With r2SCAN+rVV10, we obtain for BaAl2O(BO3)2 (No. 155) a calculated density of 3.05 g/cm³, an energy above the convex hull of competing phases of 45 meV atom⁻¹ and a cohesive energy per atom of 6.60 eV per atom.
Calculations on Cu2GeSb2S6 (P1) (no spin) with optB86b-vdW yield a calculated density of 4.06 g/cm³.
With vdW-DF3-opt2, we obtain for MgAl2SbAsSe4 (No. 160) a calculated density of 4.27 g/cm³ and an energy above the convex hull of competing phases of 41 meV atom⁻¹.
With r2SCAN+U, we obtain for Cu3Os4O12 (No. 12) a calculated density of 7.93 g/cm³ and an energy above the convex hull of competing phases of 116 meV atom⁻¹.
Calculations on NiCoSnO5 (No. 2) with r2SCAN+U+rVV10 yield a calculated density of 5.23 g/cm³ and an energy above the convex hull of competing phases of 292 meV atom⁻¹.
With DFT-r2SCAN, we obtain for NdRu2O5 (No. 13) a calculated density of 6.21 g/cm³, an energy above the convex hull of competing phases of 401 meV atom⁻¹ and a D(E_F) of 0.29 per eV per atom.
Calculations on In5AlO4 (No. 129) with DFT-r2SCAN yield a calculated density of 6.12 g/cm³, an energy above the convex hull of competing phases of 174 meV atom⁻¹, a cohesive energy per atom of 4.12 eV per atom and a D(E_F) of 0.21 per eV per atom.
With DFT-r2SCAN, we obtain for Pt3Sb (No. 221) a calculated density of 17.59 g/cm³, an energy above the convex hull of competing phases of 176 meV atom⁻¹, a cohesive energy per atom of 4.98 eV per atom and a D(E_F) of 1.13 per eV per atom.
With r2SCAN+rVV10, we obtain for Cu4OI2 (No. 16) a calculated density of 5.96 g/cm³, an energy above the convex hull of competing phases of 92 meV atom⁻¹, a cohesive energy per atom of 3.43 eV per atom and a D(E_F) of 0.09 per eV per atom.
Calculations on SrTa3O4 (No. 57) with DFT-r2SCAN yield a calculated density of 10.23 g/cm³, an energy above the convex hull of competing phases of 113 meV atom⁻¹, a cohesive energy per atom of 7.09 eV per atom and a D(E_F) of 0.14 per eV per atom.
In experiments on SrBr2 (P4/n), the density is 4.2 g/cm³ (297 K) and the cohesive energy is 3.83 eV per atom (heats of formation). Calculations on alpha-strontium dibromide with DFT-r2SCAN yield a calculated density of 4.20 g/cm³, an energy above the convex hull of competing phases of -829 meV atom⁻¹ and a cohesive energy per atom of 3.91 eV per atom.
Calculations on ZnNbF6 (No. 65) with DFT-r2SCAN yield a calculated density of 4.28 g/cm³, an energy above the convex hull of competing phases of 78 meV atom⁻¹ and a cohesive energy per atom of 4.59 eV per atom.
With DFT-r2SCAN, we obtain for PtGe3 (No. 221) a calculated density of 9.35 g/cm³, an energy above the convex hull of competing phases of 325 meV atom⁻¹, a cohesive energy per atom of 4.26 eV per atom and a D(E_F) of 0.32 per eV per atom.
With r2SCAN+U, we obtain for Pt2CrTiO6 (Pm) a calculated density of 8.94 g/cm³, an energy above the convex hull of competing phases of 45 meV atom⁻¹ and a D(E_F) of 0.11 per eV per atom.
In the lab, PO2 (phase not stated) shows a density of 2.54 g/cm³ (294 K, orthorhombic). With r2SCAN+rVV10, we obtain for PO2 (No. 31) a calculated density of 2.82 g/cm³ and a cohesive energy per atom of 5.03 eV per atom.
Calculations on Cs8VAs14O3F (P1) with r2SCAN+rVV10 yield a calculated density of 4.13 g/cm³, an energy above the convex hull of competing phases of 54 meV atom⁻¹ and a cohesive energy per atom of 3.37 eV per atom.
Calculations on Rb3SeS2 (No. 189) with r2SCAN+rVV10 yield a calculated density of 3.13 g/cm³, an energy above the convex hull of competing phases of 11 meV atom⁻¹ and a cohesive energy per atom of 2.99 eV per atom.
Calculations on Cu2Ga (No. 139) (spin polarisation off) with DFT-r2SCAN yield a calculated density of 8.71 g/cm³, a cohesive energy per atom of 3.61 eV per atom and a D(E_F) of 0.23 per eV per atom.
With r2SCAN+rVV10, we obtain for CuCoCr2Te6 (No. 160) a calculated density of 6.87 g/cm³, an energy above the convex hull of competing phases of 59 meV atom⁻¹, a cohesive energy per atom of 3.44 eV per atom and a D(E_F) of 0.32 per eV per atom.
Calculations on CoHfSnO6 (No. 2) with r2SCAN+U+rVV10 yield a calculated density of 7.28 g/cm³ and an energy above the convex hull of competing phases of 121 meV atom⁻¹.
Calculations on In2SbSe5 (No. 6) with r2SCAN+rVV10 yield a calculated density of 5.64 g/cm³, an energy above the convex hull of competing phases of 25 meV atom⁻¹, a cohesive energy per atom of 3.19 eV per atom and a D(E_F) of 0.07 per eV per atom.
Calculations on LaMnHfO5 (No. 62) with r2SCAN+U yield a calculated density of 7.05 g/cm³ and an energy above the convex hull of competing phases of 142 meV atom⁻¹.
Calculations on Si2N3H (silicon nitride imide) (No. 176) with r2SCAN+rVV10 yield a calculated density of 2.23 g/cm³, an energy above the convex hull of competing phases of 68 meV atom⁻¹ and a cohesive energy per atom of 5.46 eV per atom.
With DFT-r2SCAN, we obtain for YTi4N6 (No. 63) a calculated density of 5.24 g/cm³, an energy above the convex hull of competing phases of -27 meV atom⁻¹, a cohesive energy per atom of 6.52 eV per atom and a D(E_F) of 0.16 per eV per atom.